Calculated properties

TiV2MoO6 in R3 (-2.4% biaxial strain in the (11-20) plane) was studied in r2SCAN+SOC (remark: doubtful), where its magnetization M equals 0.2 μ_B/atom.
Within SOGGA, SnV₃C₂Ge₂ in Pmm2 is found to have a magnetization M of 0.1 μ_B/atom.
Within SCAN0, Cs₂MoOI₅ in I4mm (remark: not the ground state) is found to have a magnetization M of 0.1 μ_B/atom.
Within HSE, Ba₂SnMnO₆ in Fm3̄m (remark: not the ground state) is found to have a magnetization M of 0.3 μ_B/atom.